MgO(100)/LaCuOSe(100) was studied in r²SCAN+rVV10, where its work of separation per unit area equals 0.776 J m-2, its closest atomic contact across the interface equals 2.21 Å and its interfacial dipole equals -0.220 eV.

Fm-3m CaS(100) on Cmcm InPO4(010) was studied in r²SCAN+rVV10, where its work of separation per unit area equals 0.725 J m-2, its closest atomic contact across the interface equals 2.23 Å and its interfacial dipole equals -2.00 eV.